At the DFT-r2SCAN level, the (11-1) surface of TmZrGa4 (C2/m) shows a work function of 4.53 eV.

At the DFT-r2SCAN level, IrPd8Au3Sb12 (P-31m, #162) shows a density of 10.06 g/cm³, an energy above competing phases of 59 meV/atom, a cohesive energy of 3.67 eV/atom and a states at Fermi level of 0.45 per eV per atom.

According to r2SCAN+rVV10, CsTbHgSe3 (Cmcm, #63) has a volume of 30.9 Å³ per atom.

At the DFT-r2SCAN level, the (011) surface plane of Y4Hf4N9 (Immm, #71) shows a surface energy of 1.68 J/m².

At the DFT-r2SCAN level, Y10Rh3Pd27 (I4/m, #87) shows a volume of 17.1 Å³ per atom.

According to r2SCAN+rVV10, the (041) surface of K2Ba9Sn3O4 (Cmmm) has a work function of 2.29 eV.

At the r2SCAN+rVV10 level, CaMgCl4 (P2/m, #10) shows a formation energy of -2.49 eV per atom.

According to DFT-r2SCAN, Tb4Zr2N5 (R-3m, #166) (remark: 4f moments left out) has a largest atomic moment of 0.05 μB, a magnetisation of 0.02 T and a size of the spin polarisation at Fermi level of 30 %.

At the DFT-r2SCAN level, the (001) surface plane of Mg38HgS39 (P4, #75) shows a surface energy of 0.52 J/m².

At the DFT-r2SCAN level, Zr4Si5Se3 (P4mm, #99) shows a mean surface energy of the equilibrium shape of 0.67 J/m², a share of the equilibrium shape on its main form of face of 62 %, a flatness of the equilibrium shape of 3.45, an elongation of the equilibrium shape of 1, a sphericity of the equilibrium shape of 0.72 and a formation energy of a 5 nm particle of -0.832 eV per atom.

At the DFT-r2SCAN level, Mn2Fe5O2N6 (R3m) shows a density of 5.26 g/cm³, an energy above competing phases of 105 meV/atom, a cohesive energy of 4.80 eV/atom and a states at Fermi level of 0.35 per eV per atom.

According to DFT-r2SCAN, CsLaV2O7 (P6_3/mmc, #194) has a calculated band gap of 3.52 eV.

According to the RPA on the rivals' mixture (on r2SCAN's orbitals), ErTmAu2 (Fm-3m, #225) has an energy above the rivals' mixture by the RPA of 15 meV per atom.

At the DFT-r2SCAN level, the (10-11) surface plane of MgPt3B2 (P6_222, #180) shows a surface energy of 1.43 J/m².

According to DFT-PBEsol, Ti3InGaB4 (Pmn2_1, #31) has a volume of 11.9 Å³ per atom.

According to DFT-r2SCAN, UZr3C4 (I4/mmm, #139) has a density of 8.50 g/cm³, an energy above competing phases of 14 meV/atom, a cohesive energy of 7.45 eV/atom and a states at Fermi level of 0.47 per eV per atom.

According to DFT-r2SCAN, the (101) surface plane of PaTa (P4/nmm, #129) has a work function of 3.47 eV.

According to DFT-r2SCAN, the (105) surface plane of Fe3Ga2 (I4/mmm, #139) has a surface energy of 1.59 J/m².

At the DFT-HSE06 level, CdZnIn4Se4S4 (F-43m) shows a calculated least direct gap of 1.84 eV.

At the DFT-r2SCAN level, InGaN2 (Pna2_1, #33) shows a volume of 13.3 Å³ per atom.

At the the study of a defect in HSE06 (with r2SCAN's lattice and size correction) level, F on O's site in Li8ZnBe7O12 (P1) shows a dopant donor level below the conduction-band bottom, by HSE06 of 2.02 eV, a defect's acceptor level by HSE06, above the valence-band top of 4.63 eV and a defect's deepest level by HSE06, from the nearer band edge of 2.02 eV.

At the DFT-r2SCAN level, MoPO4 (Cmcm, #63) shows a largest atomic moment of 1.64 μB, a magnetisation of 0.00 T and a lead of parallel spins over the best other order of -85 meV per magnetic atom.

At the r2SCAN+rVV10 level, Y2Ge3Te6 (C2/m, #12) shows a shear modulus of 28 GPa and a Young's modulus of 68 GPa.

At the r2SCAN (on a learned potential's structures, which DFT didn't relax again where its forces were small, with any size correction from that potential's own relaxations) level, LuTi2O5F (Pnma, #62) (ion: Cu, by: interstitial, directions: 1) shows a migration barrier for interstitial Cu along the easiest path of 1.95 eV.

According to DFT-HSE06, TaO(AsO4) (Pnma, #62) has a calculated band gap of 4.76 eV.

At the DFT-HSE06 level, MgZn5O6 (P6_3cm, #185) shows a magnetic moment of 0.00 μB per atom.

According to DFT-r2SCAN, ScPt3 (P63/mmc) has a density of 16.57 g/cm³, an energy above competing phases of 19 meV/atom, a cohesive energy of 6.37 eV/atom and a states at Fermi level of 0.69 per eV per atom.

At the DFT-HSE06 level, SnGe2I6 (Fdd2, #43) shows a calculated least direct gap of 2.49 eV.

According to r2SCAN+rVV10, the (230) surface plane of LiAg2SbS4 (Pmn2_1, #31) (remark: perhaps lowered by a distortion) has a surface energy of 0.37 J/m².

According to DFT-r2SCAN, WNiPd (Pmmn, #59) has a bulk modulus of 266 GPa.

According to r2SCAN+U, Fe3Al2Si3O12 (Cc, #9) (remark: the magnetic order is undecided) has a largest atomic moment of 3.56 μB, a magnetisation of 0.00 T and a lead of parallel spins over the best other order of -2 meV per magnetic atom.

According to DFT-r2SCAN, ZnBeAlPN4 (Pna2_1, #33) has an electronic permittivity by r2SCAN of 4.54.